Calculations on a (051) slab of ScMo2Co3Ge3 in Imm2 (no spin) with r²SCAN+rVV10 (remark: may be polar) yield a γ_surf of 2.63 J m⁻². Calculations on the (100) surface of Zr3Co2Pd2In2Sb in I-4m2 with r²SCAN+rVV10 yield a γ_surf of 1.87 J m⁻².